DFT results

r2SCAN gives Hf0.75Zr0.25O2:Mg (Pca2₁, 6.25% cation-site substitution, 3.12% of O sites vacant for charge balance) (stress-free, one quasi-random Hf23Zr7Mg2O62 cell, uniform polarization reversal with oxygen crossing the cation planes, through Pbcm) (remark: the same calculation in r2SCAN+rVV10 missed its lab check; real films switch at far lower fields) an intrinsic coercive field from the path's steepest slope (forward) of 21.8 MV/cm and an intrinsic coercive field from the path's steepest slope (backward) of 16.6 MV/cm. PBEsol gives polar orthorhombic (Pca21) ZrO2 with Sn on 6.25% of the cation sites ((001) film at 0% biaxial strain, one quasi-random Zr30Sn2O64 cell, uniform polarization reversal with oxygen crossing the cation planes, through Pbcm) (remark: the same calculation in r2SCAN+rVV10 missed its lab check; real films switch at far lower fields) an intrinsic coercive field from the path's steepest slope (forward) of 14.1 MV/cm and an intrinsic coercive field from the path's steepest slope (backward) of 14.1 MV/cm.